MgYNi2Si2 [P-3m1], (11-20) surface, 4.0 Å film
functional: MGGAC
work function Φ: 3.9 eV